Calculated properties

| compound | space group | system | method | calculated energy band gap [eV] |
|---|---|---|---|---|
| monoclinic Li$_{2}$PbGeS$_{3}$Se | Cm, #8 | (010) facet, slab thickness = 18.4 Å | hybrid DFT (HSE06) | 2.85 |